Calculated properties

trigonal K₃NdSb₂O₆ (No. 164) was studied in r²SCAN, where its ΔHf equals -2.13 eV/atom. cubic AlNb₃N₄ (No. 221) was studied in r²SCAN, where its hyperbolic bandwidth equals 0.00 eV, its CIELAB chroma C*ab equals 12, its CIELAB L* equals 96, its a* (CIE 1976 L*a*b*) equals -3, its b* equals 11 and its lowest of the three principal plasma energies equals 8.26 eV. Within r²SCAN+rVV10, TaSe4 (C2/c) is found to have a mean atomic volume of 24.0 Å³/atom. The (100) surface of BaLaCuS3 (Pnma) was studied in r²SCAN, where its surface energy σ equals 0.57 J m⁻². triclinic Cu₃V₂O₈ (No. 2) (temperature: 300) was studied in Boltzmann equation in PET-MAD, on a structure that the potential relaxed and DFT didn't, where its relative weight of the Wigner coherence term in κ_lat at 300 K (BTE with an ML interatomic potential) equals 27.51 %, its τ_4ph⁻¹/τ_tot⁻¹ for heat-carrying phonons at T = 300 K (machine-learned potential, Boltzmann equation) equals 14.2 %, its MLIP-BTE mean free path Λ50 at 50% thermal conductivity accumulation at 300 K equals 7.3 nm, its phonon thermal conductivity along a at 300 K from the BTE with MLIP force constants equals 2.06 W/(m·K), its κ_lat along the b axis at 300 K from the phonon Boltzmann equation with a machine-learned potential equals 1.48 W/(m·K) and its c-axis phonon thermal conductivity κph at T = 300 K (Boltzmann transport equation, MLFF) equals 1.94 W/(m·K). orthorhombic ZrNbSi (No. 62) was studied in r²SCAN, where its λ × mean-squared phonon energy from r2SCAN (SOC correction included, if any) equals 222 meV² and its Allen-Dynes logarithmic average frequency ωln (r2SCAN, any SOC correction included) equals 22.6 meV. monticellite (CaMgSiO₄) (No. 62) was studied in phonons at Γ and the response to a field (r²SCAN), where its static permittivity entered in the AMSET transport calculation equals 7.2 and its effective PO phonon energy ħω_PO equals 69 meV. rhombohedral Sb₄SeS₂ (No. 166) was studied in r²SCAN+D4, where its modulus of rigidity (G) equals 19 GPa and its E-modulus equals 48 GPa. Within r²SCANh, KCuS (Pnma) is found to have a net spin moment of 0.00 μB per atom. hexagonal ZrRh₆Ge₄ (No. 187) was studied in phonons alone in r²SCAN, at 300 K, where its r2SCAN electron mean free path at 300 K, including any spin-orbit correction equals 5.0 nm and its phonon-limited electrical resistivity at 300 K equals 47.71 μΩ·cm. tetragonal Ag₂CuTaTe₄ (No. 111) was studied in HSE, where its theoretical lowest direct bandgap equals 2.26 eV. trigonal Hf₂O (No. 162) was studied in r²SCAN, where its mean atomic volume equals 15.2 Å³/atom. CaBiTaO5 (P21/c) was studied in r²SCANh, where its theoretical band gap equals 3.78 eV. orthorhombic Tb₂Al (010) (No. 62) was studied in r²SCAN, where its WF equals 3.47 eV. tetragonal Ho₂ZnSb₄ (No. 115) was studied in r²SCAN, where its ΔHf equals -0.76 eV/atom. orthorhombic Nb₂C (No. 60) (spin-orbit: if heavy) was studied in anisotropic Eliashberg theory in r²SCAN, where its Tc (anisotropic Eliashberg, r2SCAN, any SOC correction included) equals 0.1 K. Within HSE, trigonal MgZrN₂ (No. 156) is found to have a κph at 300 K along the most thermally conductive direction, from the BTE at the HSE06 level of 24.24 W/(m·K). Ag2ZnSnTe4 (I-4) (temperature: 300) was studied in Boltzmann equation in PBEsol (remark: without scattering by electrons), where its mean κL at 300 K (BTE, PBEsol) equals 2.23 W/(m·K), its smallest principal value of the PBEsol BTE lattice thermal conductivity tensor at 300 K equals 2.23 W/(m·K) and its PBEsol-BTE phonon thermal conductivity anisotropy factor (maximum/minimum) at T = 300 K equals 1.00. monoclinic Tm₃NiSi₃ (No. 12) was studied in r²SCAN, where its bulk modulus K equals 109 GPa. tetragonal Fe₅Al₂B (411) (No. 140) was studied in r²SCAN, where its WF equals 4.49 eV. InF3 (R-3c) was studied in rev-vdW-DF2, where its net spin moment equals 0.00 μB per atom. Ce3Pt3Sb4 (I-43d) was studied in strained cells' levels (r²SCAN, without spin-orbit coupling), where its electron deformation potential equals 1.4 eV. orthorhombic BaMg₅Al₂ (No. 71) was studied in r²SCAN, where its net spin moment equals 0.00 μB per atom. Chevrel-phase NdMo₆S₈ was studied in r²SCAN+rVV10, where its ΔHf equals -1.09 eV/atom.